formula & symmetry & method & mean free path of conduction electrons at 300 K with the r2SCAN meta-GGA [nm] \\
\hline
PdTe2 & P-3m1 & phonons alone in r²SCAN, at 300 K & 6.9 \\
hexagonal Ga6 La2 Sr1 & P6/mmm, #191 & phonons alone in r²SCAN, at 300 K & 3.7 \\
orthorhombic Hf3 Ir2 Y1 & Fmm2, #42 & phonons alone in r²SCAN, at 300 K & 3.4 \\
Sr4PdCu3 & P-6m2 & phonons alone in r²SCAN, at 300 K & 16.4 \\
rhombohedral N2 O3 Zr8 & R$\bar{3}$m, #166 & phonons alone in r²SCAN, at 300 K & 2.6 \\
ZrNbN & P4/nmm & phonons alone in r²SCAN, at 300 K & 5.8 \\
orthorhombic Ca3 Pt1 Zn2 & Pnma, #62 & phonons alone in r²SCAN, at 300 K & 4.6 \\
hexagonal Al3 Rh1 Tb2 & P6$_{3}$/mmc, #194 & phonons alone in r²SCAN, at 300 K & 4.2 \\
monoclinic Nb2 Se1 Te2 & C2/m, #12 & phonons alone in r²SCAN, at 300 K & 3.8 \\
MgPt3Ga3 & R-3 & phonons alone in r²SCAN, at 300 K & 10.1 \\
rhombohedral Ni4 Sb3 Te5 & R3, #146 & phonons alone in r²SCAN, at 300 K & 6.7 \\
orthorhombic Pd1 Rh1 Sn1 & Pnma, #62 & phonons alone in r²SCAN, at 300 K & 5.9 \\